Calculations on polar orthorhombic HfO2 containing Ce on 6.25% of the cation sites in a planar arrangement, adjacent cation planes normal to the b axis being filled in turn (stress-free, Hf30Ce2O64 cell, single domain, axis 1 the long one and 3 along the polarization as counted from fluorite) with r²SCAN+rVV10 (remark: not checked against measurements) yield an elastic stiffness constant C44 of 96 GPa, an elastic stiffness constant C55 of 95 GPa and an elastic stiffness constant C66 of 134 GPa. With r²SCAN+rVV10, we obtain for tricarbonyl(trimethylenemethane)ruthenium adsorbed on a full inhibitor layer of butanal (bound by butanal + H* → C4H9O*; 3.0 per nm²), less one molecule per cell, on hydroxylated m-ZrO2(-111), bridging OH coverage 4.5 nm⁻² (1.33 nm² cell) (remark: not checked against measurements) a molecular ΔE_ads (negative for binding) of -0.98 eV. With PBEsol, we obtain for Sc-doped wurtzite GaN with Sc on 8.33% of cation sites ((0001) film at +3% biaxial strain, one quasi-random Ga44Sc4N48 cell, uniform polarization reversal through the layered hexagonal structure) a switched charge density along c divided by two (Ps) of 118.5 μC/cm². Calculations on the vacancy–H complex (V_Ga–H_i) in CuAu-type InGaAs2 (an ordered alloy, in its lowest form at each charge) with HSE06 (remark: not checked against measurements) yield a CTL (0/-1) referenced to the valence band edge, cell volume changed hydrostatically by -1.5% of 0.057 eV, a CTL (0/-1) referenced to the valence band edge, cell volume changed hydrostatically by +1.5% of 0.089 eV, a CTL (0/-1) referenced to the valence band edge, -2% in-plane biaxial strain on (001) of 0.049 eV, a CTL (0/-1) referenced to the valence band edge, +2% in-plane biaxial strain on (001) of 0.127 eV, a CTL (0/-1) from the valence band edge at -1% strain, uniaxial loading along [100] of the tetragonal unit cell, most favourable orientation of 0.025 eV and a CTL (0/-1) from the valence band edge at +1% strain, uniaxial loading along [100] of the tetragonal unit cell, most favourable orientation of 0.053 eV. Calculations on a Tc dopant on a Ga site in InGaZnO4 (IGZO) [P2/m] (Ga and Zn ordered in rows, charge +2, spin 1, about Cs symmetry, nucleus: Ga with 4 O at 1.85 to 1.90 Å, 3.26 Å from the atom with the most spin) with HSE06 yield a ⁶⁹Ga nuclear quadrupole coupling eQV_zz/h of 9.54 MHz, a η_EFG of 0.85, an atomic spin population (Voronoi partitioning) of 0.006 electrons, a Ns↑ − Ns↓ in the atom's PAW sphere of 0.003 electrons and a spin-up minus spin-down p occupation in the atom's PAW sphere of 0.003 electrons. Calculations on the step along [001] on the (110) surface of Mo [Im-3m] (unreconstructed, one layer high, from the vicinal (210) surface with terraces 6.6 Å wide) with PBEsol yield an E_step(unrelaxed) − E_step(relaxed) per step period of 254 meV, a number of missing neighbors within 3.25 Å per step period, in excess of those of the terraces of 2, a repeat distance along the step of 3.13 Å and a h_step of 2.21 Å. Calculations on an H atom (neighbours Zn at 1.78 Å (which has 4 O), In at 1.93 Å (5 O), Zn at 2.01 Å (4 O); nearest O at 2.31 and 2.56 Å) at interstitial H (charge -1; as H on metal; nearest metals Zn at 1.8 Å, In at 1.9 Å, Zn at 2.0 Å, Zn at 3.0 Å and In at 3.1 Å) in amorphous In-Zn oxide (In:Zn = 1:1) with r²SCAN (remark: such values missed their lab check, which had only other elements; a learned potential made the glass; it may ionize in a larger cell; usually not the lowest form at this charge) yield a ²H C_Q of 0.051 MHz and a quadrupolar asymmetry of 0.31. With r²SCAN-D4//ωB97X-D3(BJ), we obtain for the gas-phase dissociative electron attachment e⁻ + GeMe3(Me-amd) → GeMe3 + Me-amd⁻ (Me-amd: N,N'-dimethylacetamidinato) (remark: not checked against measurements) a thermodynamic energy threshold E_thr at 0 K of 1.53 eV. With PBEsol, we obtain for polar orthorhombic (Pca21) ZrO2 with Al on 12.5% of the cation sites and compensating vacancies on 3.12% of the O sites, with the dopants filling adjacent cation planes in turn, normal to the polar phase's b axis (stress-free, Zr28Al4O62 cell, single domain, axis 1 the long one and 3 along the polarization as counted from fluorite) (remark: not checked against measurements; the polar phase is strongly distorted) a piezoelectric stress coefficient e33 of -0.79 C/m2, a piezoelectric stress coefficient e31 of 0.39 C/m2, a piezoelectric stress coefficient e32 of -0.76 C/m2, a piezoelectric stress coefficient e15 of -0.04 C/m2 and a piezoelectric stress coefficient e24 of 1.11 C/m2. Calculations on an ordered monolayer of the carboxylic acid C19H38O2 (R-COOH → RCOO* + ½ H2, R = octadecyl) on Ag(111) (clean surface) (5.56 molecules per nm², 2 per cell) with rev-vdW-DF2 (remark: this kind of calculation missed its lab check) yield a monolayer thickness d between the uppermost atoms of the uncoated substrate and of the molecules, neglecting H of 23.6 Å. Calculations on the gas-phase dissociative ionization e⁻ + tBuNHNH2 → (CH3)2CNHNH2⁺ + CH3 + 2 e⁻ (parent molecule: tert-butylhydrazine) with PBE0-D3(BJ)//ωB97X-D3(BJ) yield a thermodynamic energy threshold E_thr at 0 K of 8.39 eV. Calculations on the As–C complex (As_Si–C_Si) in silicon-I (net spin 1 μB at charge 0 and 0 μB at charge -1) with r²SCAN (remark: the pair isn't bound at some charges; such values missed their lab check) yield an E(q = 0, Req of q = -1) − E(q = 0, Req of q = 0) of 0.11 eV, a HR factor, q = 0, starting at the q = -1 geometry of 3.8, an effective mode energy in charge state 0, one-dimensional 0/-1 configuration coordinate of 30 meV, an E(q = -1, Req of q = 0) − E(q = -1, Req of q = -1) of 0.11 eV, a HR factor, q = -1, starting at the q = 0 geometry of 3.6 and an effective mode energy in charge state -1, one-dimensional 0/-1 configuration coordinate of 31 meV. Calculations on a free-standing (001) film of 10 cation layers cut from rutile (P42/mnm) TiO2 (2×2 cell, with 2 NH3 taken up on each face per 84 Å² cell) with one-shot HSE06 on r²SCAN+rVV10 orbitals and geometries (remark: this method missed its lab check; sensitive to the arrangement of H; the k-mesh can miss a band edge) yield a bulk-referenced ionization potential (average of the two surfaces) of 6.04 eV. With rev-vdW-DF2//r²SCAN+rVV10, we obtain for (cyclopentadienyl)trimethoxohafnium adsorbed on OH-terminated amorphous SiO2 (4.1 OH nm⁻²) (1.45 nm² cell) (remark: not checked against measurements; one patch of a glass that a learned potential made; the slab has a lower form) a molecular ΔE_ads (negative for binding) of -1.36 eV. Calculations on a Cu dopant on a Ge site in rutile germania (charge -1, spin 1, about D2h symmetry, nucleus: Ge with 6 O at 1.84 to 1.92 Å, 2.85 Å from the atom with the most spin, mean of 2 alike) with PBEsol on HSE06 geometries (remark: the isotropic part lacks core polarization) yield an isotropic ⁷³Ge hyperfine constant of 4.06 MHz and a uniaxial part (A∥ − A_iso)/2 of the Ge-73 hyperfine tensor of 0.11 MHz. With HISS + transition-state theory with r²SCAN prefactors, we obtain for O vacancy in amorphous In–Ga–O with a cation ratio In:Ga of 3:1 (mean over samples) (remark: a learned potential made the glass; not checked against measurements) a log10(D [cm²/s]) (q = +2, T = 100 °C) of -22.8, a log10(D [cm²/s]) (q = +2, T = 200 °C) of -18.1, a log10(D [cm²/s]) (q = +2, T = 300 °C) of -15.2 and a log10(D [cm²/s]) (q = +2, T = 400 °C) of -13.1.